Computed values

crystal; symmetry; method; HSE06 maximum zone-center phonon frequency without the non-analytical term correction [cm-1]; HSE06 differential Raman cross section per unit volume of the most intense peak above 50 cm⁻¹ [10⁻⁹ per cm and steradian]; HSE06 area fraction of the strongest peak in the Raman spectrum [%]; sum of HSE06 scattering efficiencies of all Raman peaks above 50 cm⁻¹ excluding longitudinal optical phonons [10⁻⁹ per cm and steradian]
Bi2 Sr1 Te4; R-3m; HSE06+D3; 157; 92144.8; 43; 213014